DFT results

interface-adjacent O vacancy for o-HfO2(100) on a-Al2O3, mixed Al/Hf coordination (2 Al, 1 Hf), 1.0 Å inside a-Al2O3 from interface 2 by HSE06 hybrid DFT (remark: one site in one model; a lower structure may be missing; this method missed its lab check) → optical (+2 → +1) transition level above the o-HfO2 VBM 4.97 eV, Franck-Condon shift in the final state of the +2 → +1 charge transition 1.54 eV, optical (+1 → +2) transition level above the o-HfO2 VBM 1.81 eV, Franck-Condon shift in the final state of the +1 → +2 charge transition 1.62 eV, mass-weighted displacement ΔQ between charge states +2 and +1 3.9 amu^½ Å